Calculated properties

## ordered ZnS0.75Se0.25 in P-4m2
N12 results
volume: 20.0 Å³/atom

## iron tin fluoride Fe7Sn7F34 in C2/m
LDA+U results
remark: not the ground state
volume: 12.8 Å³/atom

## Ca2Ge3O8 in C2/m
SevenNet-l3i5 (machine-learned potential) results
volume: 12.1 Å³/atom

## ordered Sc3Mg0.5Zn0.5O in Fm-3m
r2SCAN results
volume: 17.2 Å³/atom